DFT results

formula & symmetry & system & functional & remark & result \\
\hline
ZnGePAs & I2_12_12_1 & P-site Se (Se_P), 1 of 8 replaced & r2SCAN & - & unit-cell edge length a 5.591 Å; unit-cell edge length b 5.574 Å; unit-cell parameter c 11.05 Å; average distance from the dopant site to its 4 nearest neighbors 2.531 Å; per-atom volume change ΔV/V0 1.677 % \\
Cs2VCl4Br2 & I4/mmm & Cs-site Rb (Rb_Cs), 1 of 8 replaced & r2SCAN & - & unit-cell edge length a 7.414 Å; unit-cell parameter c 10.36 Å; average distance from the dopant site to its 12 nearest neighbors 3.664 Å; per-atom volume change ΔV/V0 -0.383 % \\
Cs2AuBi & Cmcm & - & HSE06 & - & calculated widest gap in the density of states around EF 1.524 eV; calculated occupied-unoccupied gap 1.524 eV \\
ScInGe2O7 & C2 & neutral In interstitial (In_i), pure-element reservoirs, 33-atom supercell & r²SCAN+rVV10 & - & formation enthalpy 3.9 eV \\
zinc-blende SnC & - & neutral C on the Sn site (C_Sn), in the carbon-rich limit, using a cell of 32 atoms & AM05 & doubtful: it includes the strain energy of another functional's geometry & formation enthalpy 5.3 eV \\
Pd7InGe2 & Fmmm & Ge-site Si (Si_Ge), 1 of 6 replaced & r²SCAN+SOC & doubtful: it includes the strain energy of another functional's geometry & substitution energy E_sub -0.6 eV \\
Ag5In4 & P-1 & neutral Ag on the In site (Ag_In) (next to 9 Ag and 3 In), supercell size: 36 atoms & PBEsol & - & D(E) averaged from about 0.4 eV below to about 0.4 eV above EF 0.323 states/eV per atom \\
Ta2Co3Cu3 & Cm & (010) surface, 9.0 Å film & LDA & - & D(E) averaged from about 0.2 eV below to about 0.2 eV above EF 0.861 states/eV per atom \\
Mg2WPd9 & P4/mmm & Mg-site Hg (Hg_Mg), 1 of 8 replaced & PBEsol & - & D(E) averaged from about 0.4 eV below to about 0.4 eV above EF 0.677 states/eV per atom \\
Zr6ON & P312 & - & WC & doubtful: it includes the strain energy of another functional's geometry & formation enthalpy -1.3 eV/atom \\
Fe8CoPt5Ni2 & P-1 & far pair & vdW-DF2 & - & D(E) averaged from about 0.4 eV below to about 0.4 eV above EF 0.939 states/eV per atom; electron spin polarization in an energy window around EF -29.37 %; net μ_spin per cell 52.12 μ_B; maximum atom-resolved spin moment 2.749 μ_B \\
Pb2FeBiO6(010) surface & C2/m & film 11.3 angstroms in thickness & PBEsol & not the ground state & maximum atom-resolved spin moment 2.084 μ_B \\
MgLaPd2Zn & I-4m2 & neutral Zn on the Pd site (Zn_Pd), pure-element reservoirs, 25-atom supercell & r2SCAN & - & formation enthalpy 1.0 eV \\
MgHfRh4Zn2 & P4/mmm & neutral Hf-site vacancy (V_Hf), supercell size: 32 atoms & r2SCAN & - & D(E) averaged from about 0.4 eV below to about 0.4 eV above EF 0.516 states/eV per atom \\
RbAuI4O12 & P1 & neutral Au interstitial (Au_i), supercell size: 36 atoms & r2SCAN & - & net μ_spin per cell 1 μ_B; maximum atom-resolved spin moment 0.516 μ_B \\
BaNb2O6(110) surface & C2/m & film 10.8 angstroms in thickness & LDA & doubtful: it includes the strain energy of another functional's geometry & E_surf 0.7 J m⁻² \\